Computed values

Na3LiTh2S6 (C2/m) / DFT-r2SCAN / electron effective mass along [101] 0.80 m₀ / electron m* (∥ b) 0.93 m₀ / electron effective mass along [101̄] 1.4 m₀
orthorhombic ScAlTe₃ (Ama2) / r2SCAN+rVV10 / a-axis electron effective mass 0.31 m₀ / me*[001] 1.2 m₀
trigonal LiCuGeF₆ (P3̄1c) / DFT-r2SCAN / in-plane (ab) electron effective mass 0.60 m₀ / me*[001] 0.58 m₀
rhombohedral FrPt₂S₃ (R3̄m) / r2SCAN+rVV10 / in-plane (ab) electron effective mass 0.42 m₀ / me*[001] 1.4 m₀